Within DFT-HSE06, the (112̄0) TaCu₂ surface in P6/mmm, No. 191 (8.4 Å thin film) is found to have a calculated energy band gap of 0.00 eV.

Hf₂PtS₂Te₃Se in Cm, No. 8 was studied in rev-vdW-DF2, where its calculated energy band gap equals 0.00 eV.

Within DFT-r2SCAN, FeSc₂Si₂ in Immm, No. 71 is found to have a calculated energy band gap of 0.00 eV.

the (100) Ca₂MgNi₂ surface in Immm, No. 71 (6.2 Å thin film) was studied in DFT-HSE06, where its calculated energy band gap equals 0.00 eV.